Computed values

Calculations on trigonal Ba2H3Br in #164 (shear strain of +1.5% between the [11-20] and [1-100] directions) with PET-MAD-S 1.6 (machine-learned potential) yield a ΔE vs. the undeformed cell of 0.340 meV atom⁻¹ and a shear stress σs of 0.344 GPa. With PET-OMat-S (machine-learned potential), we obtain for zinc-blende beryllium selenide ((001) in-plane biaxial strain of +3%, no out-of-plane cell relaxation) a ΔE vs. the undeformed cell of 15.79 meV atom⁻¹ and a half-trace of the in-plane stress tensor (compression negative) of 4.593 GPa. With PET-OMat-S (machine-learned potential), we obtain for trigonal MoRuIrO6 in #156 (+1% (0001) biaxial strain) a ΔE vs. the undeformed cell of 2.616 meV atom⁻¹ and a half-trace of the in-plane stress tensor (compression negative) of 4.211 GPa. Calculations on WZ indium phosphide (-2.4% strain along [11-20], no Poisson relaxation) with Vashishta (force field) yield a ΔE vs. the undeformed cell of 4.917 meV atom⁻¹ and a uniaxial stress (+ tensile, − compressive) of -2.550 GPa. With PET-OMat-S (machine-learned potential), we obtain for tetragonal LiCdPTe4 in #82 (-0.8% [110] uniaxial strain) a ΔE vs. the undeformed cell of 0.069 meV atom⁻¹ and a uniaxial stress (+ tensile, − compressive) of -0.090 GPa. Calculations on orthorhombic SnSi5 in #44 (-4.5% strain along [001], no Poisson relaxation) with PET-OMAD-S (machine-learned potential) yield a ΔE vs. the undeformed cell of 16.30 meV atom⁻¹ and a uniaxial stress (+ tensile, − compressive) of -5.305 GPa. Calculations on hcp iridium in #194 (+1.2% (11-20) biaxial strain) with MEAM (force field) yield a ΔE vs. the undeformed cell of 9.474 meV atom⁻¹ and a half-trace of the in-plane stress tensor (compression negative) of 8.772 GPa. With r2SCAN, we obtain for cubic zinc sulfide (+2% [110] uniaxial strain) a ΔE vs. the undeformed cell of 2.241 meV atom⁻¹ and a uniaxial stress (+ tensile, − compressive) of 1.898 GPa. With r2SCAN, we obtain for monoclinic BaAg2TiF8 in #10 (-0.75% (100) biaxial strain) a ΔE vs. the undeformed cell of 0.507 meV atom⁻¹ and a half-trace of the in-plane stress tensor (compression negative) of -0.688 GPa. With r²SCAN-L, we obtain for InGaAsP in P-4m2 (+0.75% uniaxial strain along [001]) a ΔE vs. the undeformed cell of 0.839 meV atom⁻¹ and a uniaxial stress (+ tensile, − compressive) of 0.634 GPa. Calculations on hexagonal BaPdO3 in #186 (-2.4% [11-20] uniaxial strain) with PET-OMat-S (machine-learned potential) yield a ΔE vs. the undeformed cell of 2.749 meV atom⁻¹ and a uniaxial stress (+ tensile, − compressive) of -2.392 GPa. With r2SCAN, we obtain for orthorhombic Li3TaSe2Te2 in #35 (+0.75% [010] uniaxial strain) a ΔE vs. the undeformed cell of 0.073 meV atom⁻¹ and a uniaxial stress (+ tensile, − compressive) of 0.093 GPa. Calculations on cubic BaSiF6 (barium hexafluorosilicate) in #225 (+4.5% (001) biaxial strain) with r2SCAN (remark: doubtful: two programs disagree under PBEsol) yield a ΔE vs. the undeformed cell of 25.51 meV atom⁻¹. Calculations on HfZrS2Te2 in P-3m1 (+1.5% biaxial strain in the (0001) plane) with vdW-DF (remark: doubtful) yield a ΔE vs. the undeformed cell of 4.337 meV atom⁻¹. With LDA, we obtain for gamma-silicon nitride in #227 (+0.8% [001] uniaxial strain) a ΔE vs. the undeformed cell of 0.655 meV atom⁻¹ and a uniaxial stress (+ tensile, − compressive) of 3.583 GPa. Calculations on trigonal lithium niobate (+0.5% (11-20) biaxial strain) with PBEsol yield a ΔE vs. the undeformed cell of 0.394 meV atom⁻¹ and a half-trace of the in-plane stress tensor (compression negative) of 1.192 GPa. With PBEsol, we obtain for GaAl3AsSb3 in P3m1 (+2.4% uniaxial strain along [0001]) a ΔE vs. the undeformed cell of 5.112 meV atom⁻¹ and a uniaxial stress (+ tensile, − compressive) of 2.481 GPa. With PBEsol, we obtain for rhombohedral CdHfN2 in #166 (+0.8% (0001) biaxial strain) a ΔE vs. the undeformed cell of 2.125 meV atom⁻¹ and a half-trace of the in-plane stress tensor (compression negative) of 3.379 GPa. With GFN1-xTB (tight binding), we obtain for tetragonal ordered AlP0.75As0.25 in #115 (-0.8% [100] uniaxial strain) a ΔE vs. the undeformed cell of 0.414 meV atom⁻¹ and a uniaxial stress (+ tensile, − compressive) of -0.785 GPa. With r2SCAN, we obtain for MgGaAlSeS2Te in P1 (-1.6% biaxial strain in the (001) plane) a ΔE vs. the undeformed cell of 1.970 meV atom⁻¹ and a half-trace of the in-plane stress tensor (compression negative) of -0.785 GPa. With vdW-DF-cx, we obtain for trigonal Hf2SnS4Se2 in #164 (shear strain of +1.8% between the [0001] and [1-100] directions) a ΔE vs. the undeformed cell of 0.204 meV atom⁻¹ and a shear stress σs of 0.154 GPa. With PBEsol, we obtain for scheelite strontium tungstate (+1.5% strain along [110], no Poisson relaxation) a ΔE vs. the undeformed cell of 1.290 meV atom⁻¹ and a uniaxial stress (+ tensile, − compressive) of 1.855 GPa. With r2SCAN, we obtain for orthorhombic InAlPAs in #25 (-1.5% [001] uniaxial strain) a ΔE vs. the undeformed cell of 1.129 meV atom⁻¹ and a uniaxial stress (+ tensile, − compressive) of -0.977 GPa. Calculations on trigonal CsTiO6I in #149 (-2% (0001) biaxial strain) with PBEsol yield a ΔE vs. the undeformed cell of 9.033 meV atom⁻¹ and a half-trace of the in-plane stress tensor (compression negative) of -4.241 GPa.